Calculated properties

solid Al2(NEt2)2(tBu)2Cl2, hypothetical molecular crystal isostructural with the Ga analogue, space group P-1, 1 f.u. per primitive cell by rev-vdW-DF2 => crystal density 1.193 g/cm3, wavenumber of the softest optical mode at Γ 50 cm⁻¹
non-crystalline TiO2 with 4.1 OH nm⁻², on which O-H* + MoO2Cl2 → O-MoO2Cl* + HCl has taken place, reaction MoO2Cl* + H2 → MoHOCl(OH)*, 1.46 nm² slab cell, gas phase at 10 Pa by transition-state theory on ωB97M-V//r2SCAN+rVV10 (remark: not checked against measurements; one patch of a glass that a learned potential made; the precursor's own reaction is doubtful; the product can fall back, so it assumes a further step that takes 1 s; with estimated vibrations) => log10 of the net rate per site in s⁻¹ at 150 °C, ignoring competing reactions -18.4, log10 of the net rate per site in s⁻¹ at 250 °C, ignoring competing reactions -14.5, log10 of the net rate per site in s⁻¹ at 350 °C, ignoring competing reactions -12.1, log10 of the net rate per site in s⁻¹ at 450 °C, ignoring competing reactions -11.7
amorphous In-Ga-Zn oxide (In:Ga:Zn = 5:1:6), O atom (bonded to 2 In, 1 Ga and 1 Zn at 1.84 to 2.27 Å), defect-free, quenched sample 3 by HSE06 on r2SCAN geometries (remark: such values missed their lab check; a learned potential made the glass) => ¹⁷O NMR quadrupolar coupling parameter C_Q 2.67 MHz
gaseous CuH2⁻, singlet, anion of: copper dihydride by ωB97X-D3(BJ) => Cu Hirshfeld charge -0.28 e, Hirshfeld charge on each H atom -0.36 e
reaction 1/2 [RhCl(CO)2]2(g) + 1/2 HCOOH(g) → Rh(s) + 1/2 CO2(g) + 2 CO(g) + HCl(g) by CCSD(T) with measured sublimation enthalpies => enthalpy change of the reaction at 298 K 0.80 eV
a 2-atom Cu cluster on bare Si(100), with buckled dimers (p(2×2)), unreacted with the surface by PBEsol (remark: the same calculation in r2SCAN+rVV10 missed its lab check; may include a change of the surface itself; an atom lies within the surface) => energy of the heaped or upright form less the flat-lying form -0.07 eV
(21-34) boundary between twin-related grains of close-packed hexagonal Os by LAK + Landauer transport (remark: the same calculation in r2SCAN missed its lab check) => RA product 0.945 fΩ m², mean reflection coefficient for electrons 56.7 %, Landauer conductance per unit area 0.6002 ×10¹⁵ S/m²
SiH2Br2* → SiH2Br* + Br* on the Si-terminated Mo3Si(110) surface by r2SCAN+rVV10//rev-vdW-DF2 (remark: the same calculation in rev-vdW-DF2 missed its lab check; it probably has a faster way to split) => energy barrier for the surface reaction from the adsorbed initial state 0.23 eV, transition-state energy referenced to the vapour-phase reactant -1.56 eV
non-crystalline InGaZnO4, O atom (neighbours Ga at 1.85 Å (which has 4 O), Ga at 1.94 Å (4 O), Zn at 1.96 Å (4 O)), defect-free quenched configuration #5, spectral broadening 1 eV, measured ZnO peak used as the energy calibration standard by r2SCAN with half a core hole (remark: not checked against measurements; a learned potential made the glass) => O K-edge XAS peak cross-section (1st of 3 peaks) 1.10 Mb, X-ray absorption cross-section σ at the 2nd of 3 O K-edge peaks 1.27 Mb, O K-edge XAS peak height (absolute cross section, 3rd of 3 peaks) 0.52 Mb
amorphous phase of In-Ga-Zn-O with 4:2:3 cation stoichiometry, Zn atom (neighbours O at 1.96, 1.96 and 1.98 Å; H at 1.65 Å; nearest metal Ga at 3.03 Å; 1.65 Å from the defect) at an O vacancy holding one H (charge -1; as H on metal; the missing O was bonded to 1 In, 1 Ga and 1 Zn; nearest metals Ga at 1.4 Å, In at 1.8 Å, Zn at 2.2 Å, In at 3.2 Å and Zn at 3.3 Å) by LAK on r2SCAN geometries (remark: such values missed their lab check; a learned potential made the glass; it may ionize in a larger cell; metals trap two of the electrons, and in HSE06 such forms are almost never as stable as charge +1) => ⁶⁷Zn C_Q 17.3 MHz, quadrupolar asymmetry parameter η_Q 0.54
(Sc, Nb) co-doped SrTiO3 perovskite (1 Sc and 1 Nb on Ti sites per 4 f.u.), stress-free P1 cell, most stable ordering found, pseudocubic frame with a ≤ b ≤ c by r2SCAN+rVV10 (remark: not checked against measurements; functionals disagree on how polar it is; the cell is polar, so this may be a frozen ferroelectric's response; omits the quantum motion that keeps real SrTiO3 non-polar; includes local shifts around the defects) => polarization P from ionic displacements and formal charges 7.6 μC/cm2
reaction Mo(C6H6)(CO)3(g) + e⁻ → Mo(CO)3⁺(g) + C6H6(g) + 2e⁻ by PBE0-D3(BJ)//ωB97X-D3(BJ) (remark: not checked against measurements) => 0 K thermochemical threshold energy 10.63 eV